First-principles data

orthorhombic SrSnO3 (Pnma), In substituting for Sn, 1 in 8
functional: HSE06
computed largest energy gap near the Fermi level: 3.598 eV
computed electronic gap between occupied and empty levels: 0.000 eV
lab value: undoped SrSnO3 (orthorhombic perovskite, Pnma): band gap = 4.27 eV (indirect)

Sc3C2Sb (P63/mmc), W substituting for Sc (3-fold site), 1 in 18
functional: PET-MAD-S 1.6 (machine-learned potential)
ΔE_sub: 0.21 eV

LaBi3Fe4O12 (Pm), neutral vacancy on the bismuth sublattice (site 3 of 3), 40-atom simulation cell
functional: HSE06
computed largest energy gap near the Fermi level: 0.803 eV
computed electronic gap between occupied and empty levels: 0.000 eV
total spin magnetic moment of the cell: 37 μ_B
largest atomic spin magnetic moment: 4.103 μ_B

ZrSnSSe3 (Pm), nanosheet, 2-layer-thick film
functional: MS0
electron band mass: 0.64 m₀

In3Al2P4As (C2), (100) surface, 18.2 Å film
functional: HSE06
computed smallest valence-to-conduction band gap at the same k-point: 1.426 eV

Mg4ZrNb3N8 (R-3m)
functional: r²SCAN
cell parameter a: 6.187 Å
unit-cell edge length c: 15.45 Å

Sr2Au4InSn3 (C222), Ga substituting for Au (site 2 of 3), 1 in 12
functional: mBEEF
density of states within about 0.4 eV of the Fermi energy: 0.360 states/eV per atom

SrPtO3 (Cmcm), neutral hydrogen in an interstitial position, 30-atom simulation cell
functional: TM
total spin magnetic moment of the cell: 0.998 μ_B
largest atomic spin magnetic moment: 0.286 μ_B

(100)-oriented K2PdS2 surface (Pbam), 6.8 Å thick film
functional: HISS
E_vac − E_CBM: 0.97 eV

(110)-oriented Y4RuCu3 surface (P4/mmm), 4.8 Å thick film
functional: r²SCAN
E_surf: 1.16 J m⁻²

antarcticite (CaH12O6Cl2), neutral native hydrogen interstitial, 42-atom host supercell, chemical potentials taken from the elemental phases
functional: HSE06
remark: doubtful: it includes the strain energy of another functional's geometry
formation energy: 4.19 eV

In4Se3S, neutral In vacancy (site 3 of 8) in a sheet, 32-atom cell
functional: PBEsol+D3
remark: doubtful
electron work function: 5.53 eV

MnCuFeGe3 (Imma)
functional: PET-OMat-S (machine-learned potential)
formation energy from the elements: -0.04 eV per atom

CuCd2GaTeS3 (Cm)
functional: PBEsol
V/N: 23.4 Å³/atom

Hf2CrN3 (Immm), (001) surface, 18.4 Å film
functional: r²SCAN
electron work function: 3.79 eV

(110)-oriented BaAg2Sb2 surface (P4/nmm), 7.2 Å thick film
functional: HSE06
electron work function: 4.20 eV

K3ScH2F4 (C2/m)
functional: r2SCAN+rVV10
remark: doubtful
directionally averaged hole effective mass (harmonic mean): 1.963 m₀

YNiZnSi2 (I-4m2)
functional: r²SCAN
density of states within about 0.4 eV of the Fermi energy: 0.234 states/eV per atom

TaNi4P2 (P4_2/mnm)
functional: r²SCAN
density of states within about 0.4 eV of the Fermi energy: 0.615 states/eV per atom

Ti4CuGaN2 (P-6m2), manganese replacing copper, substituted fraction x = 1/4
functional: optB86b-vdW
density of states within about 0.4 eV of the Fermi energy: 0.617 states/eV per atom
near-E_F spin polarization: -4.37 %
total spin magnetic moment of the cell: 2.853 μ_B
largest atomic spin magnetic moment: 3.027 μ_B

La2Pt3InSi4 (P-4m2), neutral vacancy on the platinum sublattice (5-fold site), 30-atom simulation cell
functional: r²SCAN
density of states within about 0.4 eV of the Fermi energy: 0.335 states/eV per atom

Mg3Rh2Zn4 (C2/m)
functional: r²SCAN
V/N: 14.9 Å³/atom

(101)-oriented Mn2GeSe4 surface (I-42m), 5.1 Å thick film
functional: PBEsol
remark: not the ground state
E_vac − E_CBM: 4.94 eV

TiMnCoGe (F-43m)
functional: PBEsol
longitudinal wave speed c_L in a polycrystal: 6.775 km s⁻¹
polycrystalline transverse sound velocity: 3.803 km s⁻¹
elastic-constant Debye temperature T_D: 551.6 K

MgFeCr4O8 (Imm2), neutral Cr vacancy (site 2 of 2), 28-atom cell
functional: r²SCAN
density of states within about 0.4 eV of the Fermi energy: 0.160 states/eV per atom
near-E_F spin polarization: 57.73 %
total spin magnetic moment of the cell: 12 μ_B
largest atomic spin magnetic moment: 3.784 μ_B

ScZr2Al3 (Imma)
functional: PET-OMAD-S (machine-learned potential)
modulus of rigidity (Hill average): 48.87 GPa
modulus of elasticity (Hill average): 124.6 GPa
ν_VRH: 0.275
longitudinal wave speed c_L in a polycrystal: 5.881 km s⁻¹
polycrystalline transverse sound velocity: 3.279 km s⁻¹
elastic-constant Debye temperature T_D: 409.0 K

LaPdGa (P31m)
functional: PBEsol
density of states within about 0.4 eV of the Fermi energy: 0.612 states/eV per atom

ordered Mg0.2Hg0.4Zn0.4S (R3m), neutral vacancy on the sulfur sublattice (site 1 of 5), 30-atom host supercell, chemical potentials taken from the elemental phases
functional: SevenNet-l3i5+D3(BJ) (machine-learned potential)
formation energy: 2.34 eV

Hf6NbSn2 (P31m), neutral niobium-on-hafnium antisite defect (11-fold site), 27-atom simulation cell
functional: r²SCAN
average outward breathing displacement of the defect's nearest neighbours: -0.037 Å
max. displacement of host atoms: 0.210 Å

(110)-oriented Ag2PdO2 surface (C2/m), 8.5 Å thick film
functional: HSE06
average nearest-neighbour interatomic distance: 2.062 Å
geometric slab thickness excluding atomic radii: 7.618 Å
shortest interatomic distance d_min: 1.897 Å

PtZnIn, (110) surface slab, thickness ~11 Å, Sn replacing the outermost In atoms
functional: PBEsol
computed energy gap: 0.00 eV

BaMg2AgGe (I4mm)
functional: HSE06
density of states within about 0.4 eV of the Fermi energy: 0.365 states/eV per atom